First-principles data

LDA predicts that the (001) surface of Cr in Pm-3n (12.9 Å film) has a density of states N(E) averaged over approximately E_F ± 0.2 eV of 1.117 states/eV per atom.